Computed values

1. the gas-phase dissociative electron attachment e⁻ + NbCl5(NMe3) → NbCl4(NMe3) + Cl⁻: ωB97M-V//ωB97X-D3(BJ) (remark: not checked against measurements) thermochemical threshold energy at 0 K -1.02 eV